Calculated properties

The Co_Cu-H_i pair in copper (Fm-3m, cubic) (108-site supercell, 3.15 Å apart, sharing 3 host neighbours, H beside 6 Cu) was studied in RPBE on rescaled r²SCAN geometries (remark: not checked against measurements), where its binding energy (positive for attraction) equals -0.030 eV. The C-N pair (interstitial C and interstitial N) in Mo (Im-3m) (108-site supercell, 2.51 Å apart, sharing 1 host neighbour, C beside 6 Mo, N beside 4 Mo) was studied in DFT-r2SCAN (remark: not checked against measurements; the interaction reaches far, so further shells and periodic images may matter), where its binding energy (positive for attraction) equals -0.619 eV. The substitutional Ti-P pair (both on Ru sites) in elemental ruthenium (P6_3/mmc, hexagonal) (96-site supercell, 2.78 Å apart, on lattice sites 2.65 Å apart, sharing 2 host neighbours) was studied in PBEsol on rescaled r²SCAN geometries (remark: the same calculation in r2SCAN missed its lab check on indium's pairs in Cu and Ag; the interaction reaches far, so further shells and periodic images may matter), where its binding energy (positive for attraction) equals 0.203 eV. one F atom on free-standing monolayer h-BN with a six-atom hole (one ring) was studied in r²SCAN+rVV10 (remark: barely checked against measurements), where its binding energy at the most stable site (relative to the free atom, positive if bound) equals 5.57 eV, its relative energy at the most stable site, ½ F2 reference equals -4.73 eV and its ΔE vs a pristine-sheet adatom (deepest site) equals -3.94 eV. Within PBEsol on rescaled r²SCAN geometries, the C-N interstitial pair in ruthenium monoaluminide (Pm-3m, cubic) (CsCl type structure, 108-site supercell, 3.61 Å apart, sharing 1 host neighbour, C beside 2 Al and 4 Ru, N beside 2 Al and 4 Ru) (remark: not checked against measurements) is found to have a binding energy (positive for attraction) of -0.060 eV. Within r²SCAN+rVV10, one Zr atom on substrate-free monolayer 1H-MoTe2 with one vacant Mo site (remark: this method missed its lab check) is found to have a binding energy at the most stable site, relative to the free atom (positive = bound) of 10.90 eV, a transition-state energy relative to the isolated atom, for passage through the sheet of -4.47 eV, an energy change on moving one Zr atom from the bulk to its most stable site of -4.94 eV, a relative energy of the pass-through transition state (zero: Zr atom in its bulk) of 1.49 eV, a ΔE at the most stable site, relative to an adatom on the defect-free sheet of -8.65 eV and an energy difference between the penetration transition state and an adatom on the pristine sheet, positive if the transition state is higher of -2.22 eV. Within PBEsol on rescaled r²SCAN geometries, the defect pair of silicon and off-center fluorine, each replacing one aluminum atom, in aluminium (Fm-3m, cubic) (108-site supercell, 4.48 Å apart, on lattice sites 4.88 Å apart, sharing 1 host neighbour, F beside 3 Al) (remark: the same calculation in r2SCAN missed its lab check on indium's pairs in Cu and Ag; may include binding to the vacancy beside F) is found to have a binding energy (positive for attraction) of 0.021 eV. Within RPBE on rescaled r²SCAN geometries, the Ti-H pair (Ti on Rh's site and interstitial H) in Rh (Fm-3m) (108-site supercell, 2.07 Å apart, sharing 4 host neighbours, H beside 5 Rh) (remark: not checked against measurements) is found to have a binding energy (positive for attraction) of 0.024 eV. one Re atom on defect-free freestanding single-layer 1T-SnS2 was studied in RPBE on r²SCAN+rVV10 geometries (remark: the same calculation in r2SCAN+rVV10 missed its lab check; a lower state that displaces an atom of the sheet isn't counted), where its binding energy at the most stable site, relative to the free atom (positive = bound) equals 5.12 eV. The defect pair of platinum and off-center oxygen, each replacing one nickel atom, in nickel monosilicide (Pnma, orthorhombic) (MnP type structure, 96-site supercell, 3.63 Å apart, on lattice sites 2.69 Å apart, sharing no host neighbours, O beside 3 Si) was studied in DFT-r2SCAN (remark: not checked against measurements; may include binding to the vacancy beside O; the interaction reaches far, so further shells and periodic images may matter), where its binding energy (positive for attraction) equals 0.090 eV. Within PBEsol on rescaled r²SCAN geometries, the fluorine-oxygen complex with each atom occupying its own iridium vacancy in an off-centre position in iridium (Fm-3m, cubic) (108-site supercell, 4.32 Å apart, on lattice sites 4.72 Å apart, sharing no host neighbours, F beside 3 Ir, O beside 3 Ir) (remark: the same calculation in r2SCAN missed its lab check on indium's pairs in Cu and Ag; may include binding to the vacancies beside the guests; the interaction reaches far, so further shells and periodic images may matter) is found to have a binding energy (positive for attraction) of 0.124 eV. Within r²SCAN+rVV10, single Cs atom on unsupported 1H-phase WSe2 monolayer with one substitutional O at an upper-face Se site (remark: this method missed its lab check) is found to have a binding energy at the most stable site, relative to the free atom (positive = bound) of 2.08 eV, a transition-state energy relative to the isolated atom, for passage through the sheet of 8.84 eV, an energy change on moving one Cs atom from the bulk to its most stable site of -1.30 eV, a relative energy of the pass-through transition state (zero: Cs atom in its bulk) of 9.62 eV, a ΔE at the most stable site, relative to an adatom on the defect-free sheet of -0.62 eV and an energy difference between the penetration transition state and an adatom on the pristine sheet, positive if the transition state is higher of 10.30 eV.